Computed values

rev-vdW-DF2 gives the reaction Ru(cymene)(chd)* → Ru(cyclo[C(CH(CH2)(CH3))CHCHC(CH3)CHCH])(chd)* + H* on Ru(10-15) precovered with 11.8 H per nm² (1.69 nm² cell, chd: 1,3-cyclohexadiene, cymene: p-cymene) (remark: this method missed its lab check on clean surfaces' barriers; an adsorbate's ring lies on the surface, and has nearly left its metal; an adsorbed state may be short-lived; it may split as it lands; the barrier may be far too high, as the path may not begin at the reactant's lowest pose) a transition-state energy relative to the adsorbed reactant of 1.13 eV.